GdZnSbO (P4/nmm, no. 129)
functional: r2SCAN
strain at the best match to Ge(001) that keeps its symmetry: 2.1 %
strain at the best simple match to Ge(001) that keeps its symmetry: 2.1 %
strain at the best simple match to Ge(001): 2.1 %

scandium trialuminide (111)/Ag2BaGeS4(001) stack
functional: r2SCAN+rVV10
shortest distance across: 2.29 Å
interface dipole: -0.358 eV

Er-Sc-In compound ErScIn (P63/mmc, no. 194)
functional: r2SCAN
remark: 4f levels left out
theoretical band gap: 0.0 eV

tantalum dioxide (100) contact on lithium phosphide (10-10), fit 2
functional: r2SCAN+rVV10 with HSE06 band edges
remark: this method failed a lab check: a barrier's change between two metals on one substrate
electron barrier: 0.359 eV
hole barrier: 0.926 eV

tantalum(V) nitride (110)/tin monoxide (001) junction
functional: r2SCAN+rVV10 with HSE06 band edges
valence offset (film less substrate): -1.15 eV
conduction offset (film less substrate): 0.843 eV

Pn-3m SiC2N4(110) on F-43m YNiBi(110)
functional: r2SCAN+rVV10 with HSE06 band edges
valence offset (film less substrate): -2.67 eV
conduction offset (film less substrate): 2.68 eV

rhombohedral alumina(0001)/CaMg2Bi2(0001) stack
functional: r2SCAN+rVV10
work of separation: 2.18 J/m²
shortest distance across: 2.22 Å
interface dipole: -1.06 eV

ZrRu(100) contact on palladium(II) selenide (001)
functional: r2SCAN+rVV10 with HSE06 band edges
remark: this method failed a lab check: a barrier's change between two metals on one substrate
electron barrier: 0.151 eV
hole barrier: 0.757 eV

MgAg(110)/copper(111) stack
functional: r2SCAN+rVV10
work of separation: 2.52 J/m²
shortest distance across: 2.49 Å
contact potential: -0.800 eV

RbNdSe2(10-14)/BaAgSb(11-20) stack
functional: r2SCAN+rVV10
work of separation: 0.596 J/m²
shortest distance across: 2.77 Å
interface dipole: -0.607 eV

hafnium oxide (011) [Pbca]/niobium pentoxide (100) junction
functional: r2SCAN+rVV10 with HSE06 band edges
valence offset (film less substrate): 0.440 eV
conduction offset (film less substrate): 2.34 eV

F-43m ZnS(110) on I4/mmm Ba2HfS4(001)
functional: r2SCAN+rVV10 with HSE06 band edges
valence offset (film less substrate): -0.282 eV
conduction offset (film less substrate): 1.50 eV

YGe3(010)/iridium(100) stack, fit 2
functional: r2SCAN+rVV10
work of separation: 5.30 J/m²
shortest distance across: 2.50 Å
contact potential: -0.545 eV

rubidium telluride (111)/SrGd2O4(100) stack
functional: r2SCAN+rVV10
work of separation: 0.452 J/m²
shortest distance across: 2.65 Å
interface dipole: -0.0853 eV

Fm-3m GeTe(110) on Pnma LaYO3(100)
functional: r2SCAN+rVV10
work of separation: 1.08 J/m²
shortest distance across: 1.92 Å
interface dipole: 1.81 eV

yttrium tantalate (010)/trigonal lanthanum oxide (0001) stack
functional: r2SCAN+rVV10
work of separation: 1.24 J/m²
shortest distance across: 2.22 Å
interface dipole: 0.787 eV